DFT results

At the r2SCAN, harmonic level, ScZrPd6 in Fm-3m shows a lowest optical phonon at Γ (negative if imaginary) by r2SCAN of 86 cm⁻¹, a highest phonon at Γ without the LO shift by r2SCAN of 215 cm⁻¹, a lowest phonon among the waves that double the cell (negative if imaginary) by r2SCAN of 78 cm⁻¹, a most imaginary phonon (negative, or 0 if there is none) by r2SCAN of 0 cm⁻¹, a top of the phonon spectrum by r2SCAN of 226 cm⁻¹ and a mean phonon frequency by r2SCAN of 147 cm⁻¹. At the r2SCAN, harmonic level, YCu3Be2 in P6/mmm shows a lowest optical phonon at Γ (negative if imaginary) by r2SCAN of 94 cm⁻¹, a highest phonon at Γ without the LO shift by r2SCAN of 494 cm⁻¹, a lowest phonon among the waves that double the cell (negative if imaginary) by r2SCAN of -34 cm⁻¹, a most imaginary phonon (negative, or 0 if there is none) by r2SCAN of -34 cm⁻¹ and a top of the phonon spectrum by r2SCAN of 494 cm⁻¹. At the r2SCAN, harmonic level, CsTlBa2V2O8 in P21 shows a lowest optical phonon at Γ (negative if imaginary) by r2SCAN of 32 cm⁻¹, a highest phonon at Γ without the LO shift by r2SCAN of 869 cm⁻¹, a lowest phonon among the waves that double the cell (negative if imaginary) by r2SCAN of 26 cm⁻¹, a most imaginary phonon (negative, or 0 if there is none) by r2SCAN of 0 cm⁻¹, a top of the phonon spectrum by r2SCAN of 894 cm⁻¹ and a mean phonon frequency by r2SCAN of 302 cm⁻¹. According to r2SCAN+rVV10, harmonic, TiOS in I4/m, No. 87 has a lowest optical phonon at Γ (negative if imaginary) by r2SCAN of 84 cm⁻¹, a highest phonon at Γ without the LO shift by r2SCAN of 636 cm⁻¹, a lowest phonon among the waves that double the cell (negative if imaginary) by r2SCAN of 45 cm⁻¹, a most imaginary phonon (negative, or 0 if there is none) by r2SCAN of 0 cm⁻¹, a top of the phonon spectrum by r2SCAN of 647 cm⁻¹ and a mean phonon frequency by r2SCAN of 302 cm⁻¹. At the r2SCAN+rVV10, harmonic level, LiPo4Te3 in Pm-3m, No. 221 shows a lowest optical phonon at Γ (negative if imaginary) by r2SCAN of 34 cm⁻¹, a highest phonon at Γ without the LO shift by r2SCAN of 125 cm⁻¹, a lowest phonon among the waves that double the cell (negative if imaginary) by r2SCAN of 22 cm⁻¹, a most imaginary phonon (negative, or 0 if there is none) by r2SCAN of -76 cm⁻¹ and a top of the phonon spectrum by r2SCAN of 164 cm⁻¹. According to r2SCAN, harmonic, L12 Ni3Ge in Pm-3m, No. 221 (element: Ni) has a lowest optical phonon at Γ (negative if imaginary) by r2SCAN of 170 cm⁻¹, a highest phonon at Γ without the LO shift by r2SCAN of 297 cm⁻¹, a lowest phonon among the waves that double the cell (negative if imaginary) by r2SCAN of 92 cm⁻¹, a most imaginary phonon (negative, or 0 if there is none) by r2SCAN of 0 cm⁻¹, a top of the phonon spectrum by r2SCAN of 311 cm⁻¹ and a mean phonon frequency by r2SCAN of 194 cm⁻¹. According to r2SCAN, harmonic, MoZn5 in P-3m1, No. 164 (element: Zn) has a lowest optical phonon at Γ (negative if imaginary) by r2SCAN of 70 cm⁻¹, a highest phonon at Γ without the LO shift by r2SCAN of 245 cm⁻¹, a lowest phonon among the waves that double the cell (negative if imaginary) by r2SCAN of 52 cm⁻¹, a most imaginary phonon (negative, or 0 if there is none) by r2SCAN of 0 cm⁻¹, a top of the phonon spectrum by r2SCAN of 258 cm⁻¹ and a mean phonon frequency by r2SCAN of 152 cm⁻¹. According to r2SCAN+rVV10, harmonic, La2CuSbSe4S in Pnma has a lowest optical phonon at Γ (negative if imaginary) by r2SCAN of 20 cm⁻¹, a highest phonon at Γ without the LO shift by r2SCAN of 319 cm⁻¹, a lowest phonon among the waves that double the cell (negative if imaginary) by r2SCAN of 19 cm⁻¹, a most imaginary phonon (negative, or 0 if there is none) by r2SCAN of 0 cm⁻¹, a top of the phonon spectrum by r2SCAN of 320 cm⁻¹ and a mean phonon frequency by r2SCAN of 125 cm⁻¹.